DFT results

hybrid DFT (HSE06) gives Hf4Ca3SrO12 [Pm] an a-axis length of 5.614 Å, a unit-cell parameter b of 8.028 Å and a lattice constant c of 5.754 Å.